DFT results

[LC-ωPBE-D3(BJ)/SMD//B3LYP-D4] Si–H bond cleavage in Si(SiH₃)₃-H (Si cluster model) by H2O in aqueous solution, with 1 more explicit water, in pure H2O, direct path bypassing any adduct (remark: this method missed its lab check; the change with temperature is unreliable): log₁₀(k_TST/s⁻¹) per bond (pure H₂O, 80 °C) = -15.1, log₁₀(k_TST/s⁻¹) per bond (pure H₂O, 160 °C) = -11.3
[LC-ωPBE-D3(BJ)/SMD//B3LYP-D4] N(CH₃)₄⁺-assisted Si–N cleavage by aqueous OH⁻ in the Si(CH₃)₃-NHSiH₃ model of SiCN, 3 extra explicit H2O, [preassociated etchant] = 1 M, associative mechanism (remark: this method missed its lab check; the change with temperature is unreliable; ωB97M-V's Si-N barriers are far below those from measured etch rates): decadic logarithm of the Eyring–Polanyi rate per bond in s⁻¹ at 80 °C with the pre-formed etchant complex at 1 mol dm⁻³ = -3.1
[r²SCAN-D4/SMD//B3LYP-D4] aqueous SiF₃-Ge(GeH₃)₃ + HF reaction (Si–Ge cleavage, SiGe cluster model), 3 added explicit waters, c(etchant) = 1 mol/L, along the associative path (remark: this method missed its lab check; the change with temperature is unreliable; B3LYP-D4 and ωB97M-V disagree, so the saddle may be misplaced; a lower path may exist; ωB97M-V's barriers for Ge and SiGe are far above those from measured etch rates): log10 of the reaction rate per bond in 1/s from the Eyring equation at 80 °C with 1 M etchant = 2.0
[PBE0-D3(BJ)/SMD//B3LYP-D4] aqueous reaction Si(NH₂)(OH)₂-N(SiH₃)₂ + HF + HCl (Si–N cleavage, silicon nitride cluster model), 3 extra explicit H2O, [preassociated etchant] = 1 M, associative mechanism (remark: this method missed its lab check; the change with temperature is unreliable; probably overstates the barrier, as another protonated group would leave first; ωB97M-V's Si-N barriers are far below those from measured etch rates): decadic logarithm of the Eyring–Polanyi rate per bond in s⁻¹ at 80 °C with the pre-formed etchant complex at 1 mol dm⁻³ = 8.9
[LC-ωPBE-D3(BJ)/SMD//B3LYP-D4] Si-H bond cleavage in SiH(SiH₃)₂-H (Si cluster model) by aqueous HF, 2 added explicit waters, c(etchant) = 1 mol/L, along the associative path (remark: this method missed its lab check; the change with temperature is unreliable): log10 of the reaction rate per bond in 1/s from the Eyring equation at 80 °C with 1 M etchant = -6.7
[r²SCAN-D4/SMD//B3LYP-D4] aqueous Si(OH)₂F-GeH₃ + HF reaction (Si–Ge cleavage, SiGe cluster model), 3 added explicit waters, c(etchant) = 1 mol/L, along the associative path (remark: this method missed its lab check; the change with temperature is unreliable; ωB97M-V's barriers for Ge and SiGe are far above those from measured etch rates): log10 of the reaction rate per bond in 1/s from the Eyring equation at 80 °C with 1 M etchant = 3.3
[r²SCAN-D4/SMD//B3LYP-D4] aqueous cleavage of the Ge-Si bond of Ge(OH)-Si at a corner of a ten-atom cage cut from silicon and capped with H, as on a (111) face, with Si elsewhere (a cluster model of SiGe) by HF2⁻, 3 more waters included explicitly, 1 mol dm⁻³ etchant, proceeds directly with no adduct (remark: this method missed its lab check; the change with temperature is unreliable; a lower path may exist; ωB97M-V's barriers for Ge and SiGe are far above those from measured etch rates): log10 of the reaction rate per bond in 1/s from the Eyring equation at 80 °C with 1 M etchant = -8.5
[r²SCAN-D4/SMD//B3LYP-D4] aqueous AlCl₂(H₂O)-PH₂ + HCl reaction (Al–P cleavage, AlP cluster model), reactants plus 3 explicit H2O, preformed etchant complex conc. 1 M, incoming group attaches to the metal first (remark: this method missed its lab check; the change with temperature is unreliable; the metal has fewer neighbors than in many solids, so may react far more easily than its film; the metal may hold too few waters; ωB97M-V's barriers on metals are below measured ones): decadic logarithm of the Eyring–Polanyi rate per bond in s⁻¹ at 80 °C with the pre-formed etchant complex at 1 mol dm⁻³ = 4.8